Calculated properties

AlN, substitutional Hg on the Al site (HgAl), charge 0, spin 1/2, about C3v symmetry, nucleus: N with 4 Al at 1.91 to 1.92 Å, 5.25 Å from the atom with the most spin / r2SCAN on HSE06 geometries (remark: in a test radical the isotropic part was over 25% off the all-electron value) / isotropic ¹⁴N hyperfine coupling a: 5.83 MHz / axial ¹⁴N hyperfine coupling b (A∥ = a + 2b): 1.62 MHz
β-Ga$_{2}$O$_{3}$, complex of substitutional N on the O site and substitutional Zn on the Ga site (NO–ZnGa), lowest-energy configuration for each charge state / DFT-r2SCAN (remark: not checked against measurements) / relaxation volume (charge 0): 5.8 Å³ / slope of the formation energy with tensile biaxial strain in the (001) plane (charge 0): -212 meV/% / slope of the formation energy with tensile strain under uniaxial stress along [100] (charge 0): -111 meV/%
second intermediate in the aqueous cleavage of the Si-Si bond of Si(OH)3-SiH(SiH3)2 (a cluster model of silicon) by water, 3 further explicit waters, in pure water, associative path; at this point: with the bond broken and a new group on the center / B3LYP-D4/C-PCM / Si-Si distance (bond to the leaving group): 4.307 Å
α-cristobalite SiO2(101) with 4.9 single silanols per nm², band of the scissor of NH2 bonded to Mo (one mode per cell) at the reacting site after the step O-MoOCl3* + NH3 → O-MoOCl2(NH2)* + HCl (earlier: MoOCl4 binds at O-H and loses Cl as HCl), 1.6 nm² cell / rev-vdW-DF2 (remark: such values missed their lab check in r2SCAN+rVV10; the product may have lower forms) / harmonic wavenumber: 1484 cm-1
ZrSi$_{2}$ (Cmcm), off-center N_Si, 4c Si position, closest atom Si at 2.60 Å / DFT-PBEsol (remark: not checked against measurements) / formation energy relative to that of N's most stable site (extreme Zr-rich limit, where a native defect costs no energy): 0.81 eV / formation energy relative to that of N's most stable site (extreme Si-rich limit, where a native defect costs no energy): 3.19 eV
W-site-doped 2H-WSe$_{2}$ (P63/mmc) with an atomic ratio Ti/(W + Ti) of 4.17% (6.7×10²⁰ cm⁻³), bulk layered material, ordered neutral dopants, lattice constants fixed at pristine r2SCAN+rVV10 values, SOC neglected / r2SCAN on r2SCAN+rVV10 geometries (remark: the same calculation in HSE06 missed its lab check) / calculated change in the band gap (undoped host with as many holes in jellium): 0.013 eV
one F atom on freestanding graphene with a single-ring hole passivated by 6 H atoms, one on each rim atom / r2SCAN+rVV10 (remark: barely checked against measurements) / energy relative to an adatom on the pristine sheet (at its deepest site): -1.24 eV
CH$_{2}$C(CH)CH$_{2}$(ads) → CH$_{2}$CCH(ads) + CH$_{2}$(ads) on Ni$_{2}$Al$_{3}$(10$\bar{1}$1) with Al termination / rev-vdW-DF2 / C-C distance in the transition state (breaking bond): 1.94 Å / magnitude of the transition state's imaginary frequency (rigid slab): 367 cm-1 / net Bader charge on the adsorbate in the transition state: -3.44 e / zero-point correction to the forward barrier: -0.11 eV
diamond cubic Si (Fd-3m), Au on Si's site next to S on Si's site, in its lowest form at each charge / DFT-HSE06 / relaxation volume (charge -1, Fermi level at the valence band top): 1.9 Å³ / relaxation volume (charge -1, Fermi level at the conduction band bottom): 4.7 Å³ / slope of the formation energy with tensile biaxial strain in the (001) plane (charge -1, Fermi level at the valence band top): -14 meV/% / slope of the formation energy with tensile strain under uniaxial stress along [110] (charge -1, Fermi level at the valence band top, minimum over orientations): -10 meV/% / slope of the formation energy with tensile strain under uniaxial stress along [110] (charge -1, Fermi level at the valence band top, maximum over orientations): -3 meV/%
substitutional Pd replacing one Si atom at a depth of 5.1 Å beneath the Si-terminated C49-TiSi$_{2}$(021) surface, a < c < b setting / rev-vdW-DF2 (remark: this method missed its lab check on pure metals; the real surface would probably be partly covered by its own adatoms) / substitution energy (Pd taken from solid Pd, Si returned to solid Si): 0.07 eV
hydroxylated ($\bar{1}$11) surface of monoclinic HfO$_{2}$ with 2.3 terminal and 2.3 bridging OH groups per nm², N atom (bonded to H and 2 C, and to Hf of the surface; donating an H bond to O) of intact adsorbed HNEt2, coverage 0.76 × 10¹⁴ cm⁻² / HSE06 ΔSCF on r2SCAN+rVV10 geometries (remark: its lab check passed, but had no case like this) / core-level N 1s binding energy (from the vacuum level of the adsorbate-free surface, calibrated to one measured line): 404.38 eV
4H-SiC (P6$_{3}$mc), complex of substitutional Be on the Si site and substitutional P on the Si site (BeSi–PSi), 4H polytype, charge state -1, first Si site: 4 C neighbours at 1.88–1.89 Å, second Si site: 4 C neighbours at 1.89–1.90 Å / DFT-r2SCAN / Bader charge of Si (one atom 3.4 Å from the defect's centre): 2.73 e / Bader charge of Si (one atom 3.8 Å from the defect's centre): 2.74 e / Bader charge of Si (mean over 2 atoms 4.0 Å from the defect's centre): 2.73 e / Bader charge of Si (mean over 2 atoms 4.4 Å from the defect's centre): 2.73 e
InGaZnO$_{4}$ (amorphous, quench rate = 3 K/ps), nearest metal to an H on metal at an O vacancy holding two H (charge 0) / LAK ΔSCF on r2SCAN geometries (remark: not checked against measurements; a learned potential made the glass; some sites include a lasting rearrangement of the glass) / core-level In 3d binding-energy shift (relative to its element's mean in the defect-free film, highest of 7 sites where that is In): 0.52 eV / scatter (1σ) of the core-level In 3d binding-energy shift (over 7 sites where that is In): 0.32 eV
Ti$_{2}$AlC (P6$_{3}$/mmc), MAX structure, stretched along [10$\bar{1}$0] with every other stress component held at zero / DFT-r2SCAN (remark: past the first instability in r2SCAN) / strain energy (at 15% tensile strain): 217.8 meV/atom / strain energy (at 17.5% tensile strain): 278.3 meV/atom / strain energy (at 20% tensile strain): 340.0 meV/atom / strain energy (at 22.5% tensile strain): 400.8 meV/atom / strain energy (at 25% tensile strain): 458.8 meV/atom
bare bixbyite-type Y$_{2}$O$_{3}$(111), ligand transfer O* + COF2 → O-COF* + F*, which hands F to a top Y atom (originally bonded to 5 O), surface area of 1.94 nm² per cell / r2SCAN+rVV10 (remark: the saddle covers only a later part of the step) / F-Y distance at the transition state (a bond that the reaction forms): 3.17 Å / C-O distance at the transition state (a bond that the reaction forms): 1.30 Å / C-F distance at the transition state (a bond that the reaction breaks): 2.29 Å / lower bound on the transition state's imaginary frequency: 85 cm-1
initially bare ZrN(100) after replacing 4.8 N per nm² with O, surface area of 0.84 nm² per cell / RPBE//r2SCAN+rVV10 / work function: 2.27 eV / change in work function from the unmodified surface: 0.14 eV
a-Ga-Zn-O (cation ratio Ga:Zn = 1:1), 36 Ga atoms, pristine, quenched model 8 / r2SCAN with semicore states (remark: such values missed their lab check; a learned potential made the glass) / mean size of the quadrupole coupling C_Q of ⁷¹Ga (over all): 15.2 MHz / mean size of the quadrupole coupling C_Q of ⁷¹Ga (over the 28 bonded to 4 O): 15.1 MHz / mean size of the quadrupole coupling C_Q of ⁷¹Ga (over the 8 bonded to 5 O): 15.4 MHz
CH$_{3}$CHOH* on p-cymene-precovered Ru(0001) (0.6 cymene/nm²), 1.59 nm² cell, cymene: p-cymene / optB88-vdW//rev-vdW-DF2 (remark: the same calculation in rev-vdW-DF2 missed its lab check on clean surfaces) / formation energy (against CH4(g), H2O(g) and H2(g)): 1.28 eV
breaking by HF$_{2}$⁻ in the presence of NH$_{4}$⁺, in water, of the Si-Si bond of an edge SiH(OH)-Si on a ten-atom silicon cage capped with H (a (100)-face cluster model of silicon), 3 additional explicit water molecules, 1 M preassociated etchant, associative pathway / PBE0-D3(BJ)/SMD//B3LYP-D4 (remark: this method missed its lab check) / Gibbs energy of the product complex relative to the separated reactants (25 °C): -38.2 kJ/mol
stibnite Sb$_{2}$S$_{3}$ (Pnma), substitutional C on the S site (CS), substitutional on Wyckoff letter c (multiplicity 4), antimony coordination number 3, mean neighbour distance 2.72 Å / r2SCAN+rVV10 with HSE06 band edges (remark: an unsure finite-size correction) / transition level above valence band (+6/+2): 0.71 eV / transition level below conduction band (+6/+2): 1.12 eV
amorphous Ta2O5 with 4.7 OH per nm², O atom (in C3H8AlO2; bonded to H and Al) of the adsorbed product of the step O-AlMe(OiPr)* + H2O → O-Al(OH)(OiPr)* + CH4 (earlier: AlMe2(OiPr) monomer binds at O-H and loses Me as CH4), coverage 0.79 per nm² / r2SCAN+rVV10 (remark: one small patch, and a learned potential made the glass; the surface is metastable, as it has a lower form; the product may have lower forms) / bond length O-H: 0.96 Å / bond length O-Al: 1.72 Å / height above the adsorbate-free surface's top heavy atom: -0.1 Å
NbB$_{2}$ (P6/mmm), Pd diffusion via vacancies, on the Nb sublattice, in a pair with one Nb vacancy / PBEsol on r2SCAN geometries (remark: the same calculation in r2SCAN missed its lab check; an upper bound) / activation energy of diffusion at a fixed vacancy concentration: 5.10 eV
A-type La$_{2}$O$_{3}$, complex of substitutional Zr on the La site and the O self-interstitial (Zr$_{La}$–O$_{i}$), charge 0, spin 1/2, about Cs symmetry, nucleus: La with 8 O at 2.38 to 2.98 Å, 2.98 Å from the atom with the most spin, mean of 2 alike / PBEsol on HSE06 geometries (remark: this charge is never the stable one; the isotropic part lacks core polarization) / isotropic ¹³⁹La hyperfine coupling a: -13.6 MHz / axial ¹³⁹La hyperfine coupling b (A∥ = a + 2b): -0.76 MHz
the reactant complex of the gas-phase oxidative addition RhCl(CO) + HBr → RhHBrCl(CO), triplet / ωB97X-D3(BJ) / entropy at 298 K and 1 bar relative to the separated reactants: -111.9 J/(mol K) / total Hirshfeld charge on the first reactant's atoms: -0.08 e / net spin population on the first reactant's atoms: 1.90